Y<sub>3</sub>Mg<sub>2</sub> (space group No. 123), (110) facet, 10.4 Å thick layer by PBEsol -> calculated bandgap 0.00 eV
InV<sub>2</sub> (space group No. 139), (110) facet, 6.7 Å thick layer by LDA (remark: doubtful: it includes the strain energy of another functional's geometry) -> γ<sub>surf</sub> 2.11 J/m²
TiPt2Cu (space group P4/mmm), (110) surface, 4.6 Å film by r²SCAN -> mean nearest-neighbour distance 2.560 angstrom, slab thickness d between the centres of the outermost atoms 2.474 angstrom, minimum interatomic distance 2.536 angstrom
Y<sub>3</sub>C (space group No. 166), (11-20) facet, 5.3 Å thick layer by optB88-vdW -> density of states N(E) averaged over approximately E<sub>F</sub> ± 0.2 eV 1.334 states/eV per atom